Computed values

Calculations on Na3Zn2SbO6 [C2/m] with HSE06 yield a calculated energy band gap of 4.00 eV.
With HSE06, we obtain for CuZn2AlTe4 [I-4] a calculated energy band gap of 2.10 eV.
With r²SCAN, we obtain for Zr3TcPd2 [P4/mmm] a calculated energy band gap of 0.00 eV.
With HSE06, we obtain for Ga4SnSb2Se [I-4] a calculated energy band gap of 0.50 eV.
Calculations on GaPSe2S2 [C2] with HSEsol yield a calculated energy band gap of 2.66 eV.
With HSE06, we obtain for brannerite-type CuV2O6 [C2/m] a calculated energy band gap of 3.27 eV.
With r²SCAN, we obtain for SrAu5Cd [I-4m2] (no spin) a calculated energy band gap of 0.00 eV.
With G0W0 with spin-orbit coupling, we obtain for InVO4 [Cmcm] a calculated energy band gap of 5.51 eV.
Calculations on cubic SrVO3 with r2SCAN+U yield a calculated energy band gap of 0.00 eV.
With DD-r2SCANH, we obtain for Mg2SCl2 [P-3m1] a calculated energy band gap of 6.66 eV.
With HSE06, we obtain for CsY3O5 [Pnma] a calculated energy band gap of 5.36 eV.
Calculations on ZrCuSi2 [P4/nmm] with r²SCAN yield a calculated energy band gap of 0.00 eV.